Simulation summary

Crystal & Space group & Case & Method & Result \\
\hline
Ti$_7$Mn$_2$ & C2/m & - & SCAN & density of electronic states g(E) within roughly 0.2 eV on either side of the Fermi level 0.917 states/eV per atom \\
TiNiAgAl & F-43m & - & PET-OMat-S (machine-learned potential) & lowest Γ-point phonon frequency excluding acoustic modes (imaginary reported as negative) 160.7 cm^-1 \\
SrCuO2 & Cmcm & -2.4% uniaxial strain along [001] & PBEsol+DMFT & highest long-lived on-site d-electron moment in the paramagnetic (PM) phase 0.793 μB; largest instantaneous d-shell magnetic moment 0.921 μB \\
Cu2ZnSiSe4 & Pmn21 & - & BEEF-vdW & photon energy at which the absorption coefficient reaches 10 μm⁻¹ 2.326 eV; reflectance at 589 nm 29.62 %; real part of the complex refractive index at 589 nm 3.357; extinction coefficient at 589 nm 0.311; real part of the complex refractive index at 193 nm 2.058; extinction coefficient at 193 nm 2.065 \\